Simulation summary

wurtzite AlN with 16.7% Mg and 16.7% Ti on the cation sublattice, (0001) film, 0% epitaxial strain, one Al32Mg8Ti8N48 SQS supercell by HSE06 on r2SCAN+rVV10 geometries (remark: this method missed its lab check) => theoretical E_gap (counting any defect levels) 2.74 eV
monoclinic (P21/c) Hf0.5Zr0.5O2 with La on 12.5% of the cation sites, Si on 6.25% of the cation sites and compensating vacancies on 3.12% of the O sites, stress-free, one quasi-random Hf13Zr13La4Si2O62 cell by r2SCAN+rVV10 (remark: not checked against measurements) => theoretical E_gap (counting any defect levels) 4.25 eV
HfO2:Gd (6.25 cat%) in the monoclinic P21/c phase with compensating V_O on 1.56% of sites, 0% biaxial strain relative to the polar phase's (111) plane, lowest-energy orientation for this phase, one Hf30Gd2O63 SQS cell by LDA (remark: not checked against measurements; the monoclinic phase is strongly distorted; 4f levels left out) => theoretical E_gap (counting any defect levels) 3.94 eV
Al-doped monoclinic Hf0.5Zr0.5O2 (P21/c) with 6.25% of cation sites doped, charge-compensating O vacancies on 1.56% of O sites and uncompensated O vacancies on a further 1.56%, fully relaxed Hf15Zr15Al2O62 supercell, one special quasi-random structure by PBEsol (remark: not checked against measurements) => theoretical E_gap (counting any defect levels) 0.93 eV
layered hexagonal AlN doped with 50 cat% Er, held flat, fully relaxed Al24Er24N48 supercell, one special quasi-random structure by HSE06 on r2SCAN+rVV10 geometries (remark: this method missed its lab check; 4f levels left out) => theoretical E_gap (counting any defect levels) 2.18 eV
wurtzite AlN with 27.1% Sc on the cation sublattice, fully relaxed Al35Sc13N48 supercell, one special quasi-random structure by HSE06 on r2SCAN+rVV10 geometries (remark: this method missed its lab check) => theoretical E_gap (counting any defect levels) 4.80 eV
Hf0.5Zr0.5O2, polar orthorhombic phase (Pca21), (001) thin film, in-plane biaxial strain -1%, one Hf16Zr16O64 quasirandom supercell, homogeneous ferroelectric switching along the Pbcm path in which O²⁻ penetrates the cation planes by HSE06 on r2SCAN+rVV10 geometries => theoretical E_gap (at the transition state) 5.69 eV
wurtzite GaN with 33.3% La on the cation sublattice, (0001) film, -1% epitaxial strain, one Ga32La16N48 SQS supercell by r2SCAN (remark: the same calculation in HSE06 missed its lab check) => theoretical E_gap (counting any defect levels) 1.54 eV